DFT results

At the SevenNet-l3i5 (machine-learned potential) level, NbTiMo4 (space group Cmmm) shows a volume of 16 Å³ per atom. At the LDA level, LiSeS<sub>7</sub> (space group Cm, monoclinic) shows a volume of 19 Å³ per atom. According to HSE06, Mg2SiGeSe6 (space group R3) has a volume of 22 Å³ per atom. According to r2SCAN+SOC, Hf2B (space group R3m) has a D(E) averaged from about 0.2 eV below to about 0.2 eV above E<sub>F</sub> of 0.542 states/eV per atom. At the r2SCAN-L level, Ta<sub>5</sub>VC<sub>3</sub> (space group P3m1, trigonal) (remark: doubtful: it includes the strain energy of another functional's geometry) shows a formation enthalpy of -0.6 eV atom⁻¹. At the PBEsol level, Mg2HgO3 (space group P-6m2) shows a c<sub>11</sub> of 140.8 GPa, a c<sub>12</sub> of 141.4 GPa, a c<sub>13</sub> of 88.14 GPa, a c<sub>33</sub> of 142.9 GPa and a c<sub>44</sub> of 40.82 GPa. According to r2SCAN+rVV10, SbSeCl (space group C2/m, monoclinic) has a volume of 28 Å³ per atom. According to RPA@r2SCAN, GaP (space group P6<sub>3</sub>/mmc, hexagonal) has an E − E<sub>ZB</sub> of 531.5 meV atom⁻¹. According to r2SCAN, CsLiGeF<sub>6</sub> (space group P312, trigonal) (+3% (0001) biaxial strain) (remark: without LO-TO splitting) has a top zone-centre optical mode of 605 cm-1. At the r2SCAN level, w-BN (+2.25% shear, axes [1-100] and [11-20]) shows a static dielectric constant κ of 7. Measurements on unstrained BN (hexagonal, P63/mmc) find a static permittivity of 4.15 (ceramic, 298 K, hot-pressed, field parallel to pressing direction, 100 Hz to 100 MHz). According to PET-OMAD-S (machine-learned potential), Ta<sub>2</sub>NbOs<sub>3</sub>Rh<sub>6</sub> (space group C2/m, monoclinic) has a volume of 14 Å³ per atom. According to LAK, InGa4As3Sb2 (space group R3m) (remark: doubtful: it includes the strain energy of another functional's geometry) has a formation enthalpy of -0.4 eV atom⁻¹.